First-principles data

crystal; system; theory; remark; result
α-cristobalite SiO2(101) at a single-silanol coverage of 4.9 groups/nm²; "etch step (*O)2SiCl2 + Cl2(g) → (*O)SiCl3 + *OCl (Cl2 breaking the Si-O back bond; once the site has reacted with 1 HCl), lateral cell size: 1.63 nm²"; HSE06-D3(BJ)//r²SCAN+rVV10 with a CCSD(T) cluster correction; not checked against measurements; "initial-state adsorption energy Ead (negative for binding) -0.35 eV; E_rxn (product minus isolated reactants) 1.35 eV"
(010) surface of fluorinated β-Ga2O3, 11.6 F atoms/nm²; ligand transfer F* + BCl3 → Cl* + BFCl2, which hands Cl to a top Ga atom (originally bonded to 3 F and 2 O), in-plane supercell area: 1.37 nm2; ωB97M-V//r²SCAN+rVV10; "not checked against measurements; the surface is metastable, as it has a lower form"; binding energy of the reactant on the surface before reaction (negative if bound) -1.53 eV
amorphous AlF3; ligand transfer F* + TiCl4 → Cl* + TiFCl3, which hands Cl to a top Al atom (originally bonded to 5 F), in-plane supercell area: 1.39 nm2; HSE06-D3(BJ)//r²SCAN+rVV10; "not checked against measurements; one site of one small amorphous model"; "binding energy of the reactant on the surface before reaction (negative if bound) -0.85 eV; E_rxn, isolated reactants to isolated products 0.09 eV; ΔE from separated reactants to adsorbed products, prior to desorption -0.88 eV; product desorption energy 0.97 eV"
hydroxylated α-Al2O3(0001), with 15.3 bridging OH per nm²; reaction O-H* + Si3H8 → O-SiH2(SiH3)* + SiH4 (first ligand exchange), 1.37 nm² cell; r²SCAN+rVV10; not checked against measurements; "reactant Ead (negative for exothermic adsorption) -0.54 eV; E(separated products) − E(separated reactants) 0.48 eV; net energy change from isolated reactants to isolated products at the most favorable site examined -1.17 eV; reaction energy ΔEr before product desorption, referenced to the separated reactants 0.17 eV; desorption energy of the gas-phase product 0.31 eV"